Simulation summary

DFT (r2SCAN) run on rock salt AlN with Li on 8.33% of the cation sites and Si on 16.7% of the cation sites, stress-free, one quasi-random Al36Si8Li4N48 cell (remark: the same calculation in r2SCAN+rVV10 missed its lab check) finished: energy relative to the wurtzite phase = 389.6 meV per formula unit
HISS run on substitutional chlorine impurity (Cl_O) in an amorphous oxide of In and Ga in the atomic ratio 1:5, Fermi level at the conduction band minimum, against ½Cl2 and ½O2 (remark: a learned potential made the glass; not checked against measurements; some of its traps are shallow in r2SCAN, and may ionise in a larger cell) finished: standard deviation over sites of the formation energy (charge -1) = 0.64 eV
DD-PBE0 on HSE06 geometries run on α-Al2O3 (R-3c), F on O's site next to N on O's site, charge -1, spin 1/2, about C1 symmetry, nucleus: O with 4 Al at 1.83 to 1.95 Å, 1.88 Å from the atom with the most spin (remark: this charge is never the stable one) finished: isotropic ¹⁷O hyperfine coupling a = -98.8 MHz, axial ¹⁷O hyperfine coupling b (A∥ = a + 2b) = -6.07 MHz, quadrupole coupling eQVzz/h of ¹⁷O = 2.62 MHz, net spin on the atom (in its Voronoi cell) = 0.057 electrons
DFT (r2SCAN) run on amorphous ternary oxide containing indium and zinc in a mole ratio of 1 to 3, 12 O atoms (those within 4 Å of the defect) at interstitial H (charge -1; as H on metal; nearest metals Zn at 1.6 Å, In at 1.9 Å, Zn at 2.7 Å, Zn at 3.0 Å and Zn at 3.1 Å) (remark: not checked against measurements; a learned potential made the glass; usually not the lowest form at this charge; without the cell's charged background, about 0.2 eV higher per unit of positive charge) finished: mean initial-state O 1s binding-energy shift (relative to the same atoms without the defect) = -0.12 eV
DFT (r2SCAN) run on alpha-quartz SiO2 (P3221), N on O's site next to Sn on Si's site, in its lowest form at each charge (remark: not checked against measurements) finished: relaxation volume (charge 0) = 16.5 Å³
r2SCAN + T-matrix run on cubic diamond (C), calcium at a substitutional site, charge -1, 1 unpaired electron (remark: not checked against measurements; leaves out scattering by the defect's spin or reorientation) finished: lowest resonant phonon-scattering frequency (sharp or broad, from the scattering phase shifts) = 3.9 THz
transition-state theory with Eckart tunneling on ωB97M-V//ωB97X-D3(BJ) run on the gas-phase protolysis Ga(CH3)2F + HF → Ga(CH3)F2 + CH4 (remark: this method missed its lab check on rates) finished: log10 of the reaction probability per collision (100 °C, high-pressure limit) = -8.0, log10 of the reaction probability per collision (200 °C, high-pressure limit) = -7.2, log10 of the reaction probability per collision (300 °C, high-pressure limit) = -6.6, log10 of the reaction probability per collision (400 °C, high-pressure limit) = -6.2
DFT-PBEsol run on (Mg, Hf) co-doped layered hexagonal GaN with 8.33% Mg and 8.33% Hf on the cation sites, layers held flat, clamped to the wurtzite phase's (0001) plane at +2% biaxial strain, one quasi-random Ga40Mg4Hf4N48 cell (remark: not checked against measurements) finished: lattice constant a = 3.298 Å, lattice constant c = 4.803 Å
DFT (r2SCAN) run on amorphous In-Ga-Zn-O (In:Ga:Zn = 1:2:1), O atom (bonded to 2 Ga and 1 Zn at 1.84 to 2.02 Å), defect-free, quenched sample 6 (remark: such values missed their lab check; a learned potential made the glass) finished: quadrupole coupling C_Q of ¹⁷O = 4.16 MHz, field-gradient asymmetry η = 0.10
TASK run on silicon vacancy near the interface of SiO2 with the two polar faces of 4H-SiC in model 3, 3.2 Å into the 4H-SiC from interface 1, the Si face, (0001), of 4H-SiC against SiO2, at a site bonded to 4 C (remark: one site in one model; the defect moves or rebonds away from this site; a broken-symmetry spin state; the same calculation in HSE06 missed its lab check) finished: transition level above valence band of 4H-SiC (+1/0) = 1.55 eV, transition level above valence band of 4H-SiC (0/-1) = 0.71 eV
r2SCAN ΔSCF run on cubic Sc2O3 (Ia-3), Al on Sc's site next to Zr on Sc's site, charge +1, on the Sc site with 6 O at 2.12 Å and the Sc site with 6 O at 2.08 to 2.16 Å, atom: Zr with 6 O at 2.06 to 2.16 Å, part of the defect (remark: such values missed their lab check, which had only other elements) finished: core-level Zr 3d binding-energy shift (relative to Zr on Sc's site at charge +1) = -0.02 eV, initial-state part of the Zr 3d shift (relative to Zr on Sc's site at charge +1) = -0.01 eV, final-state (screening) part of the Zr 3d shift (relative to Zr on Sc's site at charge +1) = -0.01 eV
TASK run on Si substituting for N near the Si3N4/GaN interfaces on both polar faces, 3.9 Å into the GaN from interface 1, the Ga face, (0001), of GaN against Si3N4 (remark: one site in one model; a metastable level in HSE06; includes a wider rearrangement of the stack; the same calculation in HSE06 missed its lab check) finished: transition level above valence band of GaN (+2/+1) = 2.18 eV, transition level above valence band of GaN (+1/0) = 1.80 eV